Simulation summary

compound, symmetry, system, method, mean Ni 2p3/2 binding energy with a core hole [eV], range of the Ni 2p3/2 binding energies over the sites [eV]
CaLa4Ni2N3, Amm2, element: Ni, "r2SCAN, with a core hole", 852.23, 0.44
La2NiN2, I4/mmm, element: Ni, "r2SCAN, with a core hole", 852.23, 0.00
La4NiN4, I4/mmm, element: Ni, "r2SCAN, with a core hole", 852.06, 0.00